RPBE+SOC run on Pd in Fm-3m, at 2.5 GPa finished: density of states within about 0.2 eV of the Fermi energy = 2.014 states/eV per atom, ⟨v_F⟩ = 2.929 10⁵ m/s
r2SCAN+D3(BJ) run on orthorhombic B3N4Sc in #44 finished: density of states within about 0.2 eV of the Fermi energy = 0.133 states/eV per atom
r2SCAN+rVV10 run on orthorhombic Mg-Bi compound MgBi2 in #63 finished: density of states within about 0.2 eV of the Fermi energy = 0.484 states/eV per atom
PBEsol run on rhombohedral BInP2 in #160, (0001) in-plane biaxial strain of +1.2% finished: density of states within about 0.2 eV of the Fermi energy = 0.060 states/eV per atom, energy difference ΔE with respect to the unstrained lattice = 2.044 meV atom⁻¹, ⟨σ_∥⟩ (tension positive) = 1.688 GPa
PBEsol run on hexagonal TaNb2C3 (tantalum niobium carbide) in #187 finished: density of states within about 0.2 eV of the Fermi energy = 0.807 states/eV per atom
PBE run on monoclinic Co3GeIrSi3 in #6, constrained to the IrPt3GeSi3 lattice finished: density of states within about 0.2 eV of the Fermi energy = 0.750 states/eV per atom
PBE run on rhombohedral Co-Fe compound CoFe in #166 finished: density of states within about 0.2 eV of the Fermi energy = 1.274 states/eV per atom, ⟨v_F⟩ = 2.784 10⁵ m/s, spin polarisation of the electronic states near the Fermi level = -22.59 %, maximum local spin moment = 2.318 μB; vs observed: Fe0.5Co0.5 (B2, Pm-3m): ordered moment = 3 μB (for Fe, ordered alloy, approximate value, polarised neutron diffraction)
revTPSS run on hexagonal Mo2GaC (molybdenum gallium carbide) in #194, constrained to the Nb2GaC lattice finished: density of states within about 0.2 eV of the Fermi energy = 0.650 states/eV per atom
PBEsol run on trigonal AsGa3Sb2 in #156, (0001) in-plane biaxial strain of -0.75% finished: density of states within about 0.2 eV of the Fermi energy = 0.028 states/eV per atom, energy difference ΔE with respect to the unstrained lattice = 1.316 meV atom⁻¹, ⟨σ_∥⟩ (tension positive) = -0.972 GPa
PBE run on Fe in Fm-3m finished: density of states within about 0.2 eV of the Fermi energy = 1.657 states/eV per atom, ⟨v_F⟩ = 3.692 10⁵ m/s
AM05 run on Ti3CoPd2Ge3 in Amm2, +1% uniaxial strain along [100], other dimensions held finished: density of states within about 0.2 eV of the Fermi energy = 0.773 states/eV per atom
PBE run on hexagonal Ag-Au-Al compound AgAu4Al in #187, constrained to the AgAu4In lattice finished: density of states within about 0.2 eV of the Fermi energy = 0.315 states/eV per atom
PBE run on tetragonal Rh-Cu-Al compound RhCuAl4 in #97 (remark: doubtful: the k-mesh, or the interpolation on it, may be too coarse) finished: density of states within about 0.2 eV of the Fermi energy = 0.374 states/eV per atom
vdW-DF-C09 run on cubic Ta-Ru compound TaRu3 in #221 finished: density of states within about 0.2 eV of the Fermi energy = 1.094 states/eV per atom, ⟨v_F⟩ = 4.936 10⁵ m/s
LAK run on monoclinic PtPdNi2Si4 (platinum palladium nickel silicide) in #6, (010) in-plane biaxial strain of +2% finished: density of states within about 0.2 eV of the Fermi energy = 0.313 states/eV per atom
rSCAN run on orthorhombic CGeSi2 in #31 finished: density of states within about 0.2 eV of the Fermi energy = 0.106 states/eV per atom
PBEsol run on monoclinic IrNi3Si4 (iridium nickel silicide) in #6, (010) in-plane biaxial strain of -0.75% finished: density of states within about 0.2 eV of the Fermi energy = 0.273 states/eV per atom, energy difference ΔE with respect to the unstrained lattice = 0.588 meV atom⁻¹, ⟨σ_∥⟩ (tension positive) = -1.244 GPa
MS2 run on B2 stannous telluride finished: density of states within about 0.2 eV of the Fermi energy = 0.662 states/eV per atom, ⟨v_F⟩ = 7.793 10⁵ m/s
PBEsol run on BaSrIrO4 in I4mm, +2.4% biaxial strain in the (001) plane, other dimensions held finished: density of states within about 0.2 eV of the Fermi energy = 0.592 states/eV per atom, energy difference ΔE with respect to the unstrained lattice = 17.05 meV atom⁻¹, ⟨σ_∥⟩ (tension positive) = 7.614 GPa
PBE run on cubic Cu-Zr compound CuZr in #221, (111) in-plane biaxial strain of +1.5% finished: density of states within about 0.2 eV of the Fermi energy = 1.444 states/eV per atom, ⟨v_F⟩ = 2.775 10⁵ m/s, energy difference ΔE with respect to the unstrained lattice = 4.336 meV atom⁻¹, ⟨σ_∥⟩ (tension positive) = 2.676 GPa
rSCAN run on cubic Ti-Ta-Ir compound TiTaIr4 in #216 finished: density of states within about 0.2 eV of the Fermi energy = 1.292 states/eV per atom
LDA run on monoclinic VPtTe4 (vanadium platinum telluride) in #10, biaxially strained by +2% in the (001) plane, cell otherwise fixed finished: density of states within about 0.2 eV of the Fermi energy = 0.704 states/eV per atom, spin polarisation of the electronic states near the Fermi level = 55.47 %, maximum local spin moment = 1.639 μB
PBE run on NbMoTe4 (niobium molybdenum telluride), freestanding sheet, -0.5% in-plane biaxial strain finished: density of states within about 0.2 eV of the Fermi energy = 0.333 states/eV per atom, energy difference ΔE with respect to the unstrained lattice = 0.625 meV atom⁻¹, mean normal membrane stress (tension positive) = -0.531 N/m
LDA run on CuPdNiGa in F-43m finished: density of states within about 0.2 eV of the Fermi energy = 0.505 states/eV per atom, ⟨v_F⟩ = 5.799 10⁵ m/s